First-principles data

According to r2SCAN, Y2SbSe (space group No. 166) has a mean linear thermal expansion coefficient at 300 K within the full quasi-harmonic approximation (r2SCAN) of 12.5 10⁻⁶/K and a fraction of the positive contribution to thermal expansion canceled by modes with negative Grüneisen parameters at 300 K (r2SCAN) of 0.00 %.